indium gallium aluminum arsenide InGaAlAs3 in P3m1, No. 156, neutral Al antisite on the In site (Al_In), 24-atom cell, chemical potentials of the pure elements | DFT (PBE) | ΔE_f -0.62 eV
intermetallic SrAg2Sn2 in I4/mmm, No. 139, neutral Sn vacancy defect (Vac_Sn), 25-atom cell, chemical potentials of the pure elements | DFT (PBE) | ΔE_f 1.05 eV
intermetallic PdPt2Ni12 in C2/m, No. 12 | DFT (PBE) | formation energy 0.04 eV per atom
ordered W0.5Mo0.5Se2 in P-6m2, No. 187, neutral Se antisite on the Mo site (Se_Mo), 24-atom cell, chemical potentials of the pure elements | vdW-DF-cx (remark: doubtful: it includes the strain energy of another functional's geometry) | ΔE_f 5.23 eV
Cs4HFI2 in Cmmm, No. 65 | DFT (PBE) | formation energy -1.47 eV per atom
MgO in Fm-3m, (001) surface, 8.5 Å film | rigid-ion Morse (force field) | surface energy per unit area 1.11 J m-2 [measured: surface energy 1.15 J/m² ((001) face, extrapolated to 0 K)]
intermetallic AuBi2, (111)-oriented film, thickness of about 8 Å, with substitution of the outermost Bi by Ag | r2SCAN+rVV10 | workfunction 4.62 eV
ordered W0.5Mo0.5N (100) in Imm2, No. 44, 4.3-Å-thick slab | DFT (PBE) | electronic density of states near the Fermi level (within about 0.2 eV) 0.689 states/eV per atom
CuO, sheet | PBE+D2 (remark: doubtful: the average over energy may be far from the value at the Fermi level itself, and can even change the other way) | electronic density of states near the Fermi level (within about 0.4 eV) 0.442 states/eV per atom
magnesium zinc tin oxide MgZnSnO4 in Pmc2_1, No. 26 | DFT (PBE) | density 5.377 g/cm³ | mean NN distance 1.982 Å | lattice parameter a 3.204 Å | cell parameter along the b axis 5.194 Å | c 10.11 Å | average distance between Mg and its 6 nearest neighbours 2.170 Å
TaNbC2 in P-6m2, W substituting for Nb, 1 in 8 | r2SCAN+SOC (remark: doubtful: it includes the strain energy of another functional's geometry) | substitution energy E_sub 1.42 eV
ordered NbAs0.5P0.5 (100) in Imm2, No. 44, 10.0-Å-thick slab | optB88-vdW (remark: doubtful: it includes the strain energy of another functional's geometry) | surface energy per unit area 2.51 J m-2
intermetallic Ti2TaAl5 in P4/mmm, No. 123 | DFT (PBEsol) | electronic density of states near the Fermi level (within about 0.4 eV) 0.517 states/eV per atom
GaAlP2 in P3m1, (11-20) surface, 9.7 Å film | DFT (PBE) | conduction band minimum below the vacuum level 3.98 eV
ordered TaW0.5Mo0.5Si4 in Cmm2, No. 35 | PET-OMat-S (machine-learned potential) | K_0 191 GPa
ordered Hf0.5Zr0.5Se1.25Te0.75 in Pm, No. 6, nanosheet, 1-layer | PBE+D3(BJ) (remark: doubtful: the k-mesh, or the interpolation on it, may be too coarse) | electronic density of states near the Fermi level (within about 0.2 eV) 0.162 states/eV per atom
tantalum molybdenum nitride TaMoN2 in Imm2, No. 44, (100) face, 7.2-Å-thick slab | DFT (PBEsol) | mean NN distance 2.106 Å | geometric slab thickness excluding atomic radii 5.618 Å | minimum distance between any two atoms 2.056 Å
Janus PtSSe in P3m1, sheet, 2 layers | optB88-vdW (remark: doubtful) | conduction band minimum below the vacuum level 5.34 eV
intermetallic Ca2Au2Pb (100) in P4/mbm, No. 127, 7.8-Å-thick slab | DFT (LDA) | workfunction 3.49 eV
titanium silicide TiSi in Cmmm, No. 65, (100) face, 5.4-Å-thick slab | DFT (r2SCAN) | calculated energy gap 0.00 eV [measured: bulk TiSi (Pnma): band gap 0 eV (metallic, no gap)]
BaNCSCl (010) in P2_1/m, No. 11, 4.6-Å-thick slab | PET-OMAD-S+D3(BJ) (machine-learned potential) | surface energy per unit area 0.36 J m-2
Sr2NaO6Cl in Fm-3m, No. 225 | HSE06@PBE (remark: doubtful) | calculated largest energy gap near the Fermi level 3.176 eV
wurtzite InP (11-20), 6.2-Å-thick slab | PBE+D4 | conduction band minimum below the vacuum level 4.17 eV [measured: InP (F-43m): electron affinity 4.4 eV (300 K)]
chalcopyrite SnZnAs2 (110), 4.1-Å-thick slab | MACE-MPA-0 (machine-learned potential) | surface energy per unit area 0.49 J m-2